DFT results

Crystal  Space group  Case  observed  Theory  Remark  Result
LaPd2Si2  I4/mmm  r2SCAN structure  -  r²SCAN + spin-orbit coupling  -  mean Fermi velocity 6.70 ×10⁵ m/s
transformation of surface-bound MoO2(NH3)Cl into surface-bound MoO2(HCl)(NH2) on the Mo/N-terminated (001) facet of β-phase Mo2N  -  -  -  harmonic transition-state theory on RPBE//rev-vdW-DF2  a bond is so stretched that an adsorbate may be little more than its pieces; only an estimate, as no saddle converged  log10 of the backward rate constant in s⁻¹ (300 °C) 11.9
Si  -  (F_i–S_Si) defect complex, charge +1, C1 symmetry, local vibrational mode: the only one, mainly a stretch of Si-F  -  DFT (r2SCAN)  -  harmonic wavenumber 826 cm-1; harmonic wavenumber (64-site cell, one k-point) 829 cm-1; harmonic wavenumber (³⁰Si in place of ²⁸Si at a Si 1.62 Å from the defect's F) 816 cm-1
4H-SiC  P63mc  (P_Si–O_C) defect complex, 4H polytype, charge +2, spin 1/2, on the hexagonal site of C and the quasi-cubic site of Si, about Cs symmetry, nucleus: Si with 4 C at 1.87 to 1.92 Å, 3.09 Å from the atom with the most spin, mean of 2 alike  -  hybrid DFT (HSE06)  the isotropic part lacks core polarization  isotropic ²⁹Si hyperfine coupling a -11.7 MHz; axial ²⁹Si hyperfine coupling b (A∥ = a + 2b) -1.05 MHz
CoSi2(311) surface  Fm-3m  outer planes as cut: Co/Si/Si/Co at depths of 0.0/0.4/1.2/1.6 Å  CoSi2 (Fm-3m): work function 4.4 eV (approximate mid-value of reported values)  r²SCAN+rVV10//rev-vdW-DF2  not checked against measurements  work function 4.17 eV
pseudomorphic Ag film on Au(110)  -  -  -  r²SCAN+rVV10  -  biaxial misfit strain (positive if stretched) (against its own fcc (110)) 0.6 %
In-Ga-Zn oxide (amorphous, 1:3:6 metal atomic ratio)  -  H atom (neighbours Zn at 1.76 Å (which has 4 O), Zn at 1.81 Å (3 O), Zn at 2.11 Å (4 O); nearest O at 2.32 and 2.52 Å) with the most spin in its sphere at interstitial H (charge 0; as H on metal; nearest metals Zn at 1.8 Å, Zn at 1.8 Å, Zn at 2.1 Å, Zn at 2.4 Å and Ga at 3.0 Å)  -  HSE06 on r²SCAN geometries  a learned potential made the glass; the structure isn't a minimum in HSE06; this form is never the stable one in HSE06  net s spin on the atom (in its PAW sphere) 0.187 electrons
amorphous SiO2 with 4.1 OH/nm²  -  reaction O-H* + MoCl5 → O-MoCl4* + HCl at a full inhibitor layer of dichlorodimethylsilane (bound by SiMe2Cl2 + H* → SiC2H6Cl* + HCl; 2.8 per nm²), less one molecule per cell,, 10 Pa gas pressure, 1.45 nm² cell  -  transition-state theory on rev-vdW-DF2//r²SCAN+rVV10  not checked against measurements; one patch of a glass that a learned potential made; the slab has a lower form; with estimated vibrations  log10 of the net rate per site in s⁻¹, ignoring competing reactions (250 °C) -4.4; log10 of the net rate per site in s⁻¹, ignoring competing reactions (400 °C) -3.7; log10 of the net rate per site in s⁻¹, ignoring competing reactions (550 °C) -3.2
C2H4* + O* -> CH2CH* + OH* on Ru (10-15)  -  -  -  r²SCAN+rVV10//rev-vdW-DF2  the same calculation in rev-vdW-DF2 missed its lab check  activation barrier from the separately adsorbed reactants 1.78 eV
amorphous In-Ga-Zn oxide (In:Ga:Zn = 1:2:1)  -  O atom (bonded to 2 In and 2 Zn at 1.97 to 2.21 Å), defect-free, quenched sample 4  -  HSE06 on r²SCAN geometries  such values missed their lab check; a learned potential made the glass  quadrupole coupling C_Q of ¹⁷O 2.97 MHz
the gas-phase reaction LaCp3 → LaCp2 + Cp  -  -  -  a collision-limit estimate on ωB97M-V//PBE0-D3(BJ)  not checked against measurements  log10 of an upper bound on the high-pressure rate constant in s⁻¹ (200 °C) -27.4; log10 of an upper bound on the high-pressure rate constant in s⁻¹ (300 °C) -19.1; log10 of an upper bound on the high-pressure rate constant in s⁻¹ (400 °C) -13.3
gas-phase reaction PtI2 → PtI + I  -  -  -  a collision-limit estimate on ωB97M-V//PBE0-D3(BJ) with Lindemann falloff  not checked against measurements; spin-orbit coupling is treated only roughly; the program warned about an electronic state  log10 of an upper bound on the rate constant in s⁻¹ (300 °C, in 100 Pa of N2) -8.0
gas-phase dissociative ionization e⁻ + [Al(NMe2)3]2 → Al(NMe2)3⁺ + Al(NMe2)3 + 2 e⁻  -  -  -  r²SCAN-D4//ωB97X-D3(BJ)  not checked against measurements  thermochemical threshold energy at 0 K 9.20 eV
HfO2  -  recoiling O atom, monoclinic baddeleyite structure, axes a < b < c, β = 99°, bonded to 4 Hf, 192-atom cell at 0 K, kicked about 3° off [-100], 43° from pointing at a bonded neighbour, on a line that passes 1.2 Å from the O atom 2.2 Å ahead, one trajectory after a recoil of 20.6 eV  -  r²SCAN molecular dynamics  may be off, as a trajectory didn't conserve energy well  potential energy over the perfect crystal's (at 313.05 fs) 10.66 eV; potential energy over the perfect crystal's (at 470.55 fs) 9.11 eV
hydroxylated α-Al2O3(0001) termination with 15.3 μ-OH/nm²  -  Hf atom (in Cl3Hf; bonded to 3 Cl, and to 3 O of the surface) of the adsorbed product of the step O-H* + HfCl4 → O-HfCl3* + HCl, at a coverage of 0.73/nm²  -  r²SCAN ΔSCF on r²SCAN+rVV10 geometries  not checked against measurements; the product may have lower forms; less sure for a transition metal in a compound  core-level Hf 4f7/2 binding-energy shift (relative to Hf bonded to 4 Cl in gaseous HfCl4) -3.18 eV; initial-state part of the Hf 4f7/2 shift (relative to Hf bonded to 4 Cl in gaseous HfCl4) -2.29 eV; final-state (screening) part of the Hf 4f7/2 shift (relative to Hf bonded to 4 Cl in gaseous HfCl4) -0.89 eV
NH2⁺ + Bi(NH2) + 2e⁻ fragmentation channel of gas-phase Bi(NH2)2 under electron impact  -  -  -  CCSD(T)//ωB97X-D3(BJ)  not checked against measurements  thermochemical threshold energy at 0 K 13.05 eV